gas-phase reaction C6H5NH2 + SiH(OSiH3)3 → H2 + Si(OSiH3)3(NHC6H5), second reactant: a molecular model of a hydride; surface modeled: silica / r2SCAN-D4//ωB97X-D3(BJ) (remark: not checked against measurements) / 298 K reaction enthalpy: -76.1 kJ/mol
gaseous GeFBr, name: bromofluorogermylene / ωB97X-D3(BJ) / ZPE correction: 0.073 eV